Simulation summary

surface reaction RhCl(CO)2_ads → Rh(CO)2_ads + Cl_ads on Rh(211) with 7.5 × 10¹⁴ cm⁻² of preadsorbed NH, surface cell area 1.07 nm²
functional: harmonic transition-state theory on optB88-vdW//rev-vdW-DF2
remark: the same calculation in rev-vdW-DF2 missed its lab check on clean surfaces' barriers; the layer rearranges into a higher form than its reference, and a lower one may exist; may be too fast, as any rise to the separated fragments isn't counted
log10 of the reaction probability per collision from the gas (300 °C, if the layer doesn't block it): 0.0

(V_O + H) complex near the interface of Al-doped HfO2/SiO2 on Si(001), 0.5 Å into the amorphous SiO2 from interface 2, the first interface of SiO2 with HfO2
functional: HSE06
remark: one site in one model; one charge is only metastable; includes a wider rearrangement of the stack; this method missed its lab check
transition level above valence band of Si (+1/0): 1.95 eV

gas-phase conversion of MoO2Br2 to MoO2(PH2)Br via protonolysis by PH3 with release of HBr
functional: ωB97X-D3(BJ)
Mo-Br distance (reacting bond in the first reactant): 2.38 Å
Mo-Br Mayer bond order (reacting bond in the first reactant): 1.03
Hirshfeld charge on the Mo in the first reactant: 0.83 e
H-P distance (reacting bond in the second reactant): 1.42 Å
H-P Mayer bond order (reacting bond in the second reactant): 0.98

amorphous Ga-Zn-O with Ga:Zn = 1:1, Zn atom (bonded to 4 O; 2.91 Å from the defect) at interstitial H (charge -1; as H on metal; nearest metals Ga at 1.6 Å, Zn at 2.2 Å, Ga at 2.5 Å, Zn at 2.9 Å and Zn at 3.0 Å)
functional: HSE06 on r2SCAN geometries
remark: such values missed their lab check; a learned potential made the glass; usually not the lowest form at this charge
quadrupole coupling C_Q of ⁶⁷Zn: 24.6 MHz

single He atom inserted into amorphous Ta36Si14N50, avg. over cells, w/o ZPE
functional: PBEsol on rescaled r2SCAN geometries
remark: not checked against measurements; a cell of the glass isn't fully settled; the settled glass's own saddles weren't calculated, which makes the barrier unsure; for H in metallic glasses such barriers are mostly above the measured ones; a learned potential made the glass
activation energy of permeation (per atom, from He gas): 3.13 eV

4H-silicon carbide, substitutional cadmium impurity at the silicon site, 4H polytype, charge 0, spin 1, on the hexagonal site of Si, about Cs symmetry, nucleus: C with 4 Si at 1.88 to 1.89 Å, 2.89 Å from the atom with the most spin
functional: PBEsol on HSE06 geometries
isotropic ¹³C hyperfine coupling a: 4.93 MHz
axial ¹³C hyperfine coupling b (A∥ = a + 2b): 2.61 MHz
net spin on the atom (in its Voronoi cell): 0.048 electrons

silicon-I, sulfur on a lattice site neighboring platinum on a lattice site, total spin moment of 1 μB in the +1 charge state and 2 μB in the 0 charge state
functional: HISS
remark: the spin is unsure; such values missed their lab check
relaxation energy (charge +1, from the geometry of charge 0): 0.14 eV
Huang Rhys factor (charge +1, from the geometry of charge 0): 6.2
effective phonon energy (charge +1, along the +1/0 configuration coordinate): 23 meV
relaxation energy (charge 0, from the geometry of charge +1): 0.14 eV
Huang Rhys factor (charge 0, from the geometry of charge +1): 6.0
effective phonon energy (charge 0, along the +1/0 configuration coordinate): 22 meV

amorphous Ga-Zn-O with Ga:Zn = 1:5, Zn atom (with a share of the trapped electrons; neighbours O at 1.99, 2.15 and 2.15 Å; nearest metal Zn at 2.42 Å; 1.63 Å from the defect) at an O vacancy (charge 0; the missing O was bonded to 1 Ga and 2 Zn; nearest metals Zn at 1.6 Å, Zn at 1.6 Å, Ga at 2.4 Å, Zn at 2.7 Å and Zn at 2.8 Å)
functional: HSE06 on r2SCAN geometries
remark: such values missed their lab check; a learned potential made the glass
quadrupole coupling C_Q of ⁶⁷Zn: -18.3 MHz
field-gradient asymmetry η: 0.62

SiH3SiH2 on NbSi2(10-12) with Si termination and an I precoverage of 5.2 per nm², surface cell area 1.53 nm²
functional: RPBE//rev-vdW-DF2
remark: the same calculation in rev-vdW-DF2 missed its lab check on clean surfaces; the layer rearranges into a higher form than its reference, and a lower one may exist; an adsorbed state may be short-lived; the clean surface was searched harder than the layer
change in adsorption energy from the clean surface (positive if weaker): 0.60 eV

Ag (space group Fm-3m), dissolved Sb
functional: optB86b-vdW on r2SCAN geometries
remark: the same calculation in r2SCAN missed its lab check on differences between solutes
equilibrium activation energy of diffusion by vacancies, from its most stable site: 1.45 eV

reaction MoH2(EtCp)2* + O* → MoH2(cyclo[C(CH2CH2)CHCHCHCH])(EtCp)* + OH* on Mo(110) precovered with 9.1 O per nm², surface cell area 1.75 nm²
functional: rev-vdW-DF2
remark: this method missed its lab check on clean surfaces' barriers; the clean surface's cell may differ in width
energy of the transition state less that on the clean surface, both relative to the gas: 1.92 eV

amorphous In-Ga-Zn oxide (In:Ga:Zn = 1:3:2), nearest metal to an H on metal at interstitial H (charge -1)
functional: LAK on r2SCAN geometries
remark: such values missed their lab check, which had only other elements; a learned potential made the glass; some sites include a lasting rearrangement of the glass; most sites probably have a lower form
size of the quadrupole coupling C_Q of ¹¹⁵In (mean over 5 sites where that is In): 242 MHz
size of the quadrupole coupling C_Q of ¹¹⁵In (lowest of 5 sites where that is In): 79 MHz
size of the quadrupole coupling C_Q of ¹¹⁵In (highest of 5 sites where that is In): 377 MHz
scatter (1σ) of the size of the quadrupole coupling C_Q of ¹¹⁵In (over 5 sites where that is In): 116 MHz